Calculated properties

With r2SCAN ΔSCF on r2SCAN+rVV10 geometries, we obtain for a surface Y atom (bonded to 5 O, and to O of the adsorbate; 1.2 Å below the adsorbate-free surface's top heavy atom; one of 2 alike) beside intact adsorbed HCOOH on pristine bixbyite-type Y2O3(111) (adsorption density 0.52 nm⁻²) (remark: its lab check passed, but had no case like this; at best metastable, as a reacted form is lower; less sure for a transition metal in a compound) a binding energy offset of the yttrium 3d5/2 photoemission peak from the substrate's own peak of 0.21 eV, an Y 3d5/2 XPS shift due to initial-state effects, measured from the substrate's own peak of 0.08 eV and a core-hole screening contribution to the Y 3d5/2 BE shift relative to the substrate signal of 0.13 eV.